At the PBEsol level, a single Au adatom at a B step (with a triangular microfacet) of Zr(0001) shows a closest Zr contact distance at the base of the step of 2.82 Å and a magnitude of the Hirshfeld spin moment at the step's foot of 0.00 μB.